zinc-blende GaAs in F-43m, Ga on As's site next to O on As's site, charge 0, spin 1/2, about C1 symmetry, nucleus: As with 4 Ga at 2.46 to 2.52 Å, 3.77 Å from the atom with the most spin
functional: r2SCAN on HSE06 geometries
arsenic-75 quadrupolar coupling constant C_Q: 31.3 MHz
spin-up minus spin-down electron count in the atom's Voronoi cell: 0.075 electrons

amorphous In-Ga-Zn oxide (In:Ga:Zn = 1:2:1), O atom (bonded to 1 In and 2 Ga; 2.68 Å from the defect) at interstitial H (charge -1; as H on metal; nearest metals Ga at 1.5 Å, Zn at 2.3 Å, Ga at 3.1 Å, Ga at 3.2 Å and Ga at 3.2 Å)
functional: HSE06 on r2SCAN geometries
remark: such values missed their lab check; a learned potential made the glass; usually not the lowest form at this charge
¹⁷O quadrupolar coupling constant C_Q: 6.27 MHz

tetragonal Hf0.5Zr0.5O2:Y,V (P42/nmc, 9.38% Y and 9.38% V relative to all cations), stress-free, one quasi-random Hf13Zr13Y3V3O64 cell
functional: DFT-r2SCAN
remark: not checked against measurements
min(a_pc, b_pc, c_pc): 5.089 Å
intermediate pseudo-cubic cell parameter: 5.115 Å
longest pseudocubic lattice constant: 5.217 Å

B4 ZnO, S on the O site paired with Cu on the Zn site, charge 0, spin 1/2, about Cs symmetry, nucleus: O with 4 Zn at 1.97 to 1.98 Å, 5.4 Å from the atom with the most spin
functional: r2SCAN on HSE06 geometries
remark: the sign means little, as η is near 1
e²qQ/h for ¹⁷O: -0.43 MHz

reaction SiFN(CH3)2* → N(CH3)2* + SiF* on Si/Ti-terminated C54-TiSi2(131) (axes a < b < c)
functional: r2SCAN+rVV10//rev-vdW-DF2
remark: the same calculation in rev-vdW-DF2 missed its lab check; the top lies below the separated reactants or products
intrinsic activation energy of the surface step, from the adsorbed reactant: 0.45 eV

OsAl in Pm-3m, free-standing 2.33 nm thick (110) film, 11 atomic layers, 300 K, current along [1-10]
functional: PBEsol on rescaled r2SCAN geometries
remark: not checked against measurements
ballistic Landauer conductance per unit width at μ − E_F = -0.2 eV: 29.2 G₀/nm
ballistic Landauer conductance per unit width at μ − E_F = -0.1 eV: 28.7 G₀/nm
ballistic Landauer conductance per unit width at μ − E_F = +0.1 eV: 27.9 G₀/nm
ballistic Landauer conductance per unit width at μ − E_F = +0.2 eV: 26.0 G₀/nm

gaseous CoBr, name: cobalt monobromide
functional: binary-encounter-Bethe (BEB) theory on G0W0 levels//ωB97X-D3(BJ)
remark: not checked against measurements
σ_ion (total, electron impact, 70 eV): 8.09 Å²
σ_ion (total, electron impact, 100 eV): 8.16 Å²
σ_ion (total, electron impact, 200 eV): 7.07 Å²
σ_ion (total, electron impact, 500 eV): 4.58 Å²
σ_ion (total, electron impact, 1000 eV): 2.90 Å²

Ni2Si in Pnma, Sb migration by the vacancy mechanism, starting from Sb on Ni's site and a vacancy of Ni, whose lowest pair has Sb moved to Si's site, axes b < a < c
functional: RPBE on r2SCAN geometries
remark: not checked against measurements; an upper bound; activation energies built on it missed their lab check
migration energy along [010]: 1.32 eV
upper bound on the migration barrier within the (001) plane: 1.41 eV
upper bound on the migration barrier for three-dimensional diffusion: 1.43 eV
highest saddle-point energy for solute jumps, relative to the most stable solute–vacancy pair: 0.96 eV

Be-Hf co-doped wurtzite GaN with 8.33% Be and 8.33% Hf on the cation sites, stress-free, one quasi-random Ga40Be4Hf4N48 cell
functional: r2SCAN+rVV10
average effective coordination number of N: 4.0
average bond length of N: 1.942 Å

diamond (C), Sn on a lattice site paired with Mg on a lattice site, charge +2, spin 1, about C3v symmetry, nucleus: C with 4 C at 1.52 to 1.55 Å, 2.37 Å from the atom with the most spin, mean of 6 alike
functional: r2SCAN on HSE06 geometries
remark: probably depends on the cell's size; in a test radical the isotropic part was over 25% off the all-electron value
A_iso(¹³C): 4.90 MHz
b(¹³C) (where A∥ = a + 2b): 1.70 MHz

reaction Ni(Cp)* + O* → Ni(cyclo[CCHCHCHCH])* + OH* on Ni(111)
functional: harmonic transition-state theory on rev-vdW-DF2
remark: this method missed its lab check on barriers; an adsorbate's ring lies on the surface, and has nearly left its metal
log10(k_rev/s⁻¹) at 300 °C, per site at unit coverages: 3.1

wurtzite GaN in P63mc, Sc on Ga's site next to interstitial N, charge +1, spin 1, about Cs symmetry, nucleus: Sc with 6 N at 2.03 to 2.64 Å, part of the defect, 2.12 Å from the atom with the most spin
functional: DFT-HSE06
remark: transition-metal guests' couplings missed their lab check
isotropic ⁴⁵Sc hyperfine coupling constant A_iso: 20.0 MHz
b(⁴⁵Sc) (where A_∥ = a + 2b): 3.13 MHz

CHCCCH adsorbate on the Al/Ru-terminated RuAl(110) facet
functional: rev-vdW-DF2
remark: this method missed its lab check
surface binding energy of the adsorbate, E_b (negative if bound): -4.14 eV
E_form using CH4 gas and H2 gas as references: 4.71 eV

gallium zinc oxide (amorphous, 5 Ga per 1 Zn), O atom (bonded to 3 Ga and 1 Zn; 2.79 Å from the defect) at an O vacancy holding one H (charge +1; as H on metal; the missing O was bonded to 3 Ga and 1 Zn; nearest metals Ga at 1.7 Å, Ga at 2.1 Å, Ga at 2.3 Å, Zn at 2.8 Å and Ga at 3.5 Å)
functional: DFT-r2SCAN
remark: such values missed their lab check; a learned potential made the glass
¹⁷O quadrupolar coupling constant C_Q: -2.55 MHz
asymmetry parameter η of the electric field gradient tensor: 0.71

N2O adsorbed on the Mo(110) surface precovered with 8.9 × 10^14 Cl atoms/cm², 1.12 nm² cell
functional: rev-vdW-DF2
remark: this method missed its lab check on clean surfaces; the layer rearranges into a higher form than its reference, and a lower one may exist; an adsorbed state may be short-lived
surface binding energy of the adsorbate, E_b (negative if bound): -1.04 eV

SiH3N(CH3)2 adsorbate on the Co/Si-terminated CoSi(100) surface carrying 1.9 C2H5C5H4 per nm², 1.56 nm² cell
functional: optB88-vdW//rev-vdW-DF2
remark: the same calculation in rev-vdW-DF2 missed its lab check on clean surfaces; an adsorbed state may be short-lived; it may split as it lands; the clean surface's cell may differ in width
change in adsorption energy relative to the clean surface (positive = weaker binding): 0.56 eV

indium zinc oxide (amorphous, 1 In per 1 Zn), O atom (bonded to 1 In and 3 Zn; 2.55 Å from the defect) at interstitial H (charge -1; as H on metal; nearest metals In at 1.9 Å, Zn at 2.0 Å, In at 2.2 Å, In at 3.0 Å and In at 3.4 Å)
functional: LAK on r2SCAN geometries
remark: such values missed their lab check; a learned potential made the glass; usually not the lowest form at this charge; includes a lasting rearrangement of the glass
¹⁷O quadrupolar coupling constant C_Q: 1.24 MHz

amorphous Ga2O3, hydroxyl's O at an O vacancy holding two H (charge +2)
functional: LAK ΔSCF on r2SCAN geometries
remark: a learned potential made the glass; without the cell's charged background, about 0.2 eV higher per unit of positive charge
mean shift in O 1s core-electron binding energy (ΔCEBE) across 8 sites, measured from the oxygen average in the defect-free film: 1.51 eV
lowest of 8 site-resolved oxygen 1s binding-energy shifts, with the oxygen mean in the defect-free film taken as zero: 0.81 eV
maximum ΔE_B(O 1s) over 8 sites, referenced to the mean for O in the defect-free film: 2.17 eV

zinc-blende InP in F-43m, Be on In's site next to P on In's site, charge +1, Cs symmetry, local vibrational mode: the 3rd highest of 14 found about its light atoms
functional: PBEsol at r2SCAN's lattice
remark: further local modes may be missing; the cell may be too small
harmonic wavenumber for a supercell of 64 lattice sites with single-k-point sampling: 375 cm-1

monoclinic HfO2 in P21/c, S on O's site next to S on O's site, charge +1, spin 1/2, on the O site with 3 Hf at a mean 2.08 Å and the O site with 3 Hf at a mean 2.08 Å, about C1 symmetry, nucleus: O with 4 Hf at 2.17 to 2.24 Å, 2.78 Å from the atom with the most spin
functional: DFT-HSE06
remark: this charge is never the stable one
¹⁷O HFC principal value A_ii (lowest in magnitude): -13.6 MHz
intermediate-magnitude principal value of the ¹⁷O hyperfine tensor: -13.6 MHz
largest-magnitude principal value of the ¹⁷O hyperfine tensor: -29.0 MHz
core spin-polarisation contribution to A_iso(¹⁷O): 4.01 MHz

gaseous Pt(PMe3), name: (trimethylphosphine)platinum
functional: binary-encounter-Bethe (BEB) theory on G0W0 levels//ωB97X-D3(BJ)
remark: not checked against measurements
maximum of the total ionization cross section σ_ion(E) for electron collisions: 24.0 Å²
position of the maximum in the electron ionisation cross-section: 65 eV

a free-standing (111) film of 6 cation layers cut from polar orthorhombic (Pca21) Hf0.5Zr0.5O2, polar axis c, Hf and Zr in alternate planes, with 1 × (OH⁻ added on the positive face and H⁺ added on the negative face), doped with 2 La for Hf and 1 O vacancy per 45 Å² cell, dopants in the outermost cation layer at the polarization's negative face
functional: r2SCAN+rVV10
remark: not checked against measurements
mean effective coordination number (ECoN) of La: 6.35
average La bond length: 2.423 Å
mean net atomic charge of La from Bader analysis: 2.15 e
shortest interatomic distance d(La–La): 3.60 Å
separation of the closest La–V_O pair: 3.46 Å
mean change in the vectors of bonds distant from the dopant sites: 0.01 Å

CuAl2 in I4/mcm, no. 140, randomly distributed substitutional Ta on Al sites, 2.9 per 100 lattice sites, or 4% of the Al sites
functional: DFT-PBEsol
Fermi-level DOS per atom: 0.34 states/(eV atom)

layered hexagonal (held flat) AlN with Ca on 8.33% of the cation sites and Zr on 8.33% of the cation sites, clamped to the wurtzite phase's (0001) plane at +1% biaxial strain, one quasi-random Al40Ca4Zr4N48 cell
functional: DFT-r2SCAN
remark: not checked against measurements
energy relative to the wz film: 303.9 meV per formula unit